an interstitial hydrogen impurity at a Σ5 [001](210) symmetric tilt boundary in NiAl (CsCl structure) (with 1.36 solute atoms per square nanometre) was studied in RPBE (remark: not checked against measurements), where its E_seg at the most stable site vs. the same site type in bulk NiAl (negative if bound) equals -0.62 eV.